| compound | space group | method | result |
|---|---|---|---|
| Zr₂FeIr | P4/mmm | r²SCAN | DOS at EF with SOC 0.56 per eV per atom; cohesive energy including spin-orbit coupling 6.05 eV/atom |
| Ac₂HfN₂Se₂ | I4/mmm | r²SCAN | effective mass of holes in the a–b plane 0.36 m_0; hole effective mass along c 2.3 m_0 |